Calculated properties

r²SCAN gives orthorhombic HfAuB (hafnium gold boride) (space group Cmcm, #63) an absorption cross section per particle volume (C_abs/V) for a small sphere immersed in water, 400 to 700 nm of 13 μm²/μm³ and an absorption cross section per particle volume (C_abs/V) for a small sphere immersed in water, 700 to 1350 nm of 5.9 μm²/μm³.

r2SCAN+rVV10 predicts that Pd2IrTe6 (space group P-31m) has a shear elastic modulus of 29.9 GPa, an E-modulus of 77.4 GPa, a Poisson's ratio ν of 0.30, a density of 8.83 g/cc, a bulk modulus B of 59.2 GPa and a universal anisotropy factor AU of 0.75.

r²SCAN predicts that Hf3Cu4Si4 (space group Immm) has a volume of 14.5 Å3/atom.

r²SCAN predicts that orthorhombic La6Si2Bi (space group Immm, #71) has a net magnetization of 0.11 T and a Fermi-level spin polarization of 27 %.